HSE06 on r2SCAN geometries gives an O atom (bonded to 1 In, 1 Ga and 2 Zn at 1.87 to 2.21 Å) in amorphous InGaZnO4 of low density (5.24 g/cm³) (defect-free, quenched sample 2) (remark: such values missed their lab check; a learned potential made the glass) a ¹⁷O C_Q of 3.38 MHz.